Calculated properties

Task: estimate the r²SCAN result for intermetallic Hf3Ru2Ag (space group P4/mmm).
Answer: occupation n_5d per Hf atom 2.9, normalized first moment of the occupied Hf 5d projected density of states about EF -2.77 eV, occupation n_4d per Ru atom 7.4, normalized first moment of the occupied Ru 4d projected density of states about EF -2.93 eV, occupation n_4d per Ag atom 9.7 and normalized first moment of the occupied Ag 4d projected density of states about EF -5.54 eV

Q: What does r²SCAN+rVV10 give for Tl3PaV2Se6 (thallium protactinium vanadium selenide) (space group C2/m)?
A: The occupation n_3d per V atom is 3.7, the DOS-weighted average of E − E_VBM over occupied V 3d states is -1.00 eV, the occupation n_4p per Se atom is 4.5 and the DOS-weighted average of E − E_VBM over occupied Se 4p states is -2.93 eV.